Calculated properties

harmonic transition-state theory on RPBE//rev-vdW-DF2 run on Ru(OH)* → Ru* + OH* on the Ru(10-11) surface finished: log₁₀ of the forward rate constant kf (s⁻¹) at 200 °C = 0.8, log₁₀ of the forward rate constant kf (s⁻¹) at 300 °C = 2.7, log₁₀ of the forward rate constant kf (s⁻¹) at 400 °C = 4.0, base-10 logarithm of the per-site reverse rate constant in s⁻¹ at 300 °C and unit coverages = 8.2
harmonic transition-state theory on rev-vdW-DF2 run on elementary step cyclo[CH(CH2CH3)CH2CH2CH2CH2CH2]* → cyclo[C(CH2CH3)CH2CH2CH2CH2CH2]* + H* on the Mo(321) surface (remark: this method missed its lab check on barriers) finished: log₁₀ of the forward rate constant kf (s⁻¹) at 200 °C = 6.2, log₁₀ of the forward rate constant kf (s⁻¹) at 300 °C = 7.4, log₁₀ of the forward rate constant kf (s⁻¹) at 400 °C = 8.2, base-10 logarithm of the per-site reverse rate constant in s⁻¹ at 300 °C and unit coverages = 2.2, log₁₀ of the surface reaction probability per collision from the gas phase at 300 °C = -1.6
harmonic transition-state theory on RPBE//rev-vdW-DF2 run on hydrogen transfer from adsorbed hfac to the Rh(211) surface to form CF3C(O)CC(CF3)O* + H*, hfac: hexafluoroacetylacetonate finished: log₁₀ of the forward rate constant kf (s⁻¹) at 200 °C = 8.5, log₁₀ of the forward rate constant kf (s⁻¹) at 300 °C = 9.4, log₁₀ of the forward rate constant kf (s⁻¹) at 400 °C = 10.0, base-10 logarithm of the per-site reverse rate constant in s⁻¹ at 300 °C and unit coverages = 13.1
harmonic transition-state theory on r2SCAN+rVV10//rev-vdW-DF2 run on reaction CO2* → CO* + O* on Si-terminated CoSi2(111) precovered with 3.6 CO per nm², simulation cell of 1.12 nm² in the surface plane (remark: the same calculation in rev-vdW-DF2 missed its lab check on clean surfaces' barriers) finished: log₁₀ of the forward rate constant kf (s⁻¹) at 200 °C = 3.8, log₁₀ of the forward rate constant kf (s⁻¹) at 300 °C = 5.6, log₁₀ of the forward rate constant kf (s⁻¹) at 400 °C = 6.9, base-10 logarithm of the per-site reverse rate constant in s⁻¹ at 300 °C and unit coverages = 9.9
harmonic transition-state theory on optB88-vdW//rev-vdW-DF2 run on bond-breaking step that turns adsorbed PF3 into adsorbed PF2 plus fluorine adatom on Al/Ni-terminated NiAl(110) (remark: the same calculation in rev-vdW-DF2 missed its lab check on barriers) finished: log₁₀ of the forward rate constant kf (s⁻¹) at 200 °C = 6.9, log₁₀ of the forward rate constant kf (s⁻¹) at 300 °C = 8.0, log₁₀ of the forward rate constant kf (s⁻¹) at 400 °C = 8.8, base-10 logarithm of the per-site reverse rate constant in s⁻¹ at 300 °C and unit coverages = 5.8, log₁₀ of the surface reaction probability per collision from the gas phase at 300 °C = -0.4
harmonic transition-state theory on r2SCAN+rVV10//rev-vdW-DF2 run on δ-Ni2Si(100) (axes b < a < c), Ni-terminated: cyclo[C(CH2CH3)CH2CH2CH2CH]* → cyclo[C(CH2CH3)CH2CH2CHCH]* + H* (remark: the same calculation in rev-vdW-DF2 missed its lab check on barriers) finished: log₁₀ of the forward rate constant kf (s⁻¹) at 200 °C = 5.3, log₁₀ of the forward rate constant kf (s⁻¹) at 300 °C = 6.7, log₁₀ of the forward rate constant kf (s⁻¹) at 400 °C = 7.7, base-10 logarithm of the per-site reverse rate constant in s⁻¹ at 300 °C and unit coverages = 8.2, log₁₀ of the surface reaction probability per collision from the gas phase at 300 °C = 0.0
harmonic transition-state theory on rev-vdW-DF2 run on bond-breaking step that turns adsorbed SiClF into adsorbed SiCl plus fluorine adatom on Si/Ti-terminated Ti5Si3(0001) (remark: this method missed its lab check on barriers; the program warned about an electronic state; the barrier may be too low, as DFT didn't follow the whole path) finished: log₁₀ of the forward rate constant kf (s⁻¹) at 200 °C = 9.4, log₁₀ of the forward rate constant kf (s⁻¹) at 300 °C = 10.0, log₁₀ of the forward rate constant kf (s⁻¹) at 400 °C = 10.5, base-10 logarithm of the per-site reverse rate constant in s⁻¹ at 300 °C and unit coverages = 3.7
harmonic transition-state theory on optB88-vdW//rev-vdW-DF2 run on breakup of surface-bound SiHF into surface-bound SiF and H fragments on (021)-oriented, Si-terminated C49 TiSi2 (crystal axes chosen so that a < c < b) (remark: the same calculation in rev-vdW-DF2 missed its lab check on barriers) finished: log₁₀ of the forward rate constant kf (s⁻¹) at 200 °C = 9.8, log₁₀ of the forward rate constant kf (s⁻¹) at 300 °C = 10.4, log₁₀ of the forward rate constant kf (s⁻¹) at 400 °C = 10.8, base-10 logarithm of the per-site reverse rate constant in s⁻¹ at 300 °C and unit coverages = 6.9
harmonic transition-state theory on rev-vdW-DF2 run on the reaction Ta(HN(CH3)2)(N(CH3)2)4N* → Ta(N(CH3)2)4N* + HN(CH3)2* on N-terminated ε-TaN(10-11) (remark: this method missed its lab check on barriers) finished: log₁₀ of the forward rate constant kf (s⁻¹) at 200 °C = 10.1, log₁₀ of the forward rate constant kf (s⁻¹) at 300 °C = 10.5, log₁₀ of the forward rate constant kf (s⁻¹) at 400 °C = 10.7, base-10 logarithm of the per-site reverse rate constant in s⁻¹ at 300 °C and unit coverages = -15.1
harmonic transition-state theory on optB88-vdW//rev-vdW-DF2 run on reaction Al(CH3CH(CH2)CH3)(acac)* → Al(acac)* + CH3CH(CH2)CH3* on Al-terminated RuAl(100), acac: acetylacetonate (remark: the same calculation in rev-vdW-DF2 missed its lab check on barriers) finished: log₁₀ of the forward rate constant kf (s⁻¹) at 200 °C = 1.1, log₁₀ of the forward rate constant kf (s⁻¹) at 300 °C = 3.1, log₁₀ of the forward rate constant kf (s⁻¹) at 400 °C = 4.5, base-10 logarithm of the per-site reverse rate constant in s⁻¹ at 300 °C and unit coverages = 8.2
harmonic transition-state theory on RPBE//rev-vdW-DF2 run on reaction Al(acac)Cl2* → AlCl2* + acac* on Al-terminated θ-CuAl2(001), acac: acetylacetonate (remark: an adsorbate has partly split; DFT didn't follow the whole path) finished: log₁₀ of the forward rate constant kf (s⁻¹) at 200 °C = 2.9, log₁₀ of the forward rate constant kf (s⁻¹) at 300 °C = 4.8, log₁₀ of the forward rate constant kf (s⁻¹) at 400 °C = 6.1
harmonic transition-state theory on r2SCAN+rVV10//rev-vdW-DF2 run on decomposition of adsorbed SiH to H and Si adatoms over nickel/silicon-terminated NiSi(111) (remark: the same calculation in rev-vdW-DF2 missed its lab check on barriers) finished: log₁₀ of the forward rate constant kf (s⁻¹) at 200 °C = 7.5, log₁₀ of the forward rate constant kf (s⁻¹) at 300 °C = 8.5, log₁₀ of the forward rate constant kf (s⁻¹) at 400 °C = 9.2, base-10 logarithm of the per-site reverse rate constant in s⁻¹ at 300 °C and unit coverages = 5.6